Compound; Symmetry; System; Functional; Remark; Result
180°-twisted SnSe2 bilayer with AbC CbA stacking; -; biaxial strain ε = +4%, site order: bottom to top, uppercase = anion; DFT (LDA); not checked against measurements; "energy measured from that of the AbC AcB stacking sequence 168.26 meV per unit cell; d_int (distance between the layers' facing atomic planes) 3.757 angstrom"
Al-doped wurtzite Ga0.75Sc0.25N with Al on 33.3% of cation sites; -; relaxed lattice parameters and positions (zero stress), one Ga20Al16Sc12N48 SQS, no configurational averaging; HSE06 on r²SCAN+rVV10 geometries; this method missed its lab check; calculated E_gap (counting any defect levels) 4.29 eV
InAl7N8; Cm; zirconium atom occupying an aluminum lattice site (Zr_{Al}), ordered alloy, Wyckoff position 4b, coordinated by 4 N at an average distance of 1.90 Å; hybrid DFT (HSE06); this method missed its lab check on levels; "no-phonon line energy for hole trapping by the defect in charge state 0 4.23 eV; relaxation energy E_rel (hole capture, initial charge 0) 0.86 eV; ⟨ħω⟩ (h⁺ capture, initial q = 0) 72 meV; S (Huang–Rhys, lower bound) for h⁺ capture at q = 0 12.0; classical barrier for nonradiative hole capture in charge state 0 3.31 eV; E_em (radiative h⁺ capture, initial charge 0) 3.37 eV"
m-HfO2; -; hydrogen–fluorine defect pair (H_{i}–F_{O}), on O bonded to 3 Hf at 2.08 Å on average, magnetization 1 μB per cell at charge -1 and 0 μB per cell at charge -2, not the lowest-energy form at charge -2; hybrid DFT (HSE06); "one charge is never the lowest (negative U); one charge would lose its carrier to a band; from an extrapolated curve; such barriers missed their lab check, and real ones can be far lower"; electron capture barrier from Marcus theory (initial charge state -1) 0.20 eV